DFT results

At the PBEsol level, Ir on Ga's site in zinc-blende GaAs [F-43m] (charge +1, 1 unpaired electron) (remark: rough, as its electronic state depends on the k-points) shows a shortest Ir–As distance around Ir (×4) of 2.37 angstrom and a harmonic iridium–arsenic stretch constant for the 4 closest arsenic atoms of 9.6 eV/Å².